Formula	Symmetry	System	Theory	Remark	Result
AlHg2CuSe4	I-4	-	DFT-r2SCAN	-	density 6.65 g/cm^3; E_hull (compound itself excluded from the hull) 1 meV atom⁻¹; E_coh 2.82 eV atom⁻¹
SnPrH	Cmcm	V_Pr^{0} defect, Pr-rich	DFT-r2SCAN	-	E_f 2.93 eV
ZrNiGe2	P4/nmm	(001) surface, no spin	DFT-PBEsol	-	surface energy 1.52 J/m²
Cd16Mg7BaSe16S8	Pm	-	HSEsol	-	magnetic moment 0.00 Bohr magnetons per atom
Zn2Si2AsP3(101) slab	C2	-	r2SCAN+rVV10	-	surface energy 1.10 J/m²
Sc2NiAl8	P4/mmm	-	DFT-r2SCAN	-	density 3.35 g/cm^3; E_hull (compound itself excluded from the hull) 4 meV atom⁻¹; E_coh 4.27 eV atom⁻¹; D(EF) 0.28 per eV per atom
Ti4VSi3	P-31m	-	DFT-r2SCAN	-	enthalpy of formation -0.80 eV atom⁻¹
Al4Co2Mn	R-3m	-	DFT-r2SCAN	-	magnetic moment 0.00 Bohr magnetons per atom
GdNa2KBr6	P21	-	DFT-r2SCAN	the magnetic order is undecided	magnetic moment 0.70 Bohr magnetons per atom
Ti5Sc3N8(01-12) slab	R-3m	-	DFT-r2SCAN	-	surface energy 1.42 J/m²
Ga3Rh4La2	Cmce	-	DFT-r2SCAN	-	average volume per atom 18.2 Å3/atom
IrAlO4	P21/c	-	DFT-r2SCAN	-	magnetic moment 0.00 Bohr magnetons per atom
Cr7Ba24TeO48	Cm	-	DFT-HSE06	-	calculated E_gap with SO coupling 1.88 eV
Mo15Y16O48Te(010) slab	P-1	-	r2SCAN+U	-	surface energy 1.44 J/m²
Heusler SnPd2Sc	-	-	DFT-r2SCAN	-	density 8.93 g/cm^3; E_hull (compound itself excluded from the hull) -36 meV atom⁻¹; E_coh 4.74 eV atom⁻¹; D(EF) 0.42 per eV per atom
Pd6MnSb	P4/mmm	-	DFT-r2SCAN	-	largest site-resolved magnetic moment 4.27 Bohr magnetons; μ0M 0.00 T; magnitude of the spin polarisation P at the Fermi energy 0.00 %; energy advantage of parallel spin alignment over the best alternative arrangement -7 meV per magnetic atom